First-principles data

With optB88-vdW, we obtain for WS2 (R-3m, no. 166) a computed E_gap of 0.0 eV. As measured, WS2 (layered hexagonal) has a band gap of 1.35 eV (indirect, bulk).
With MS-PBEl, we obtain for PtCo2PdNi4 (Pmmm) (+1% uniaxial strain along [100]) (remark: doubtful: the cells may be in different spin or electronic states, so their differences needn't come from the stated change) a magnetic moment of 1.0 μB/atom.
Calculations on Na2OsCl6 (R-3, no. 148) ((0001) plane strained biaxially by -1.5%) with DFT-PBEsol yield a magnetic moment of 0.2 μB/atom.
Calculations on Ni2V2O7 (C2/c, no. 15) with r2SCAN+rVV10 (remark: not the ground state) yield a magnetic moment of 0.4 μB/atom.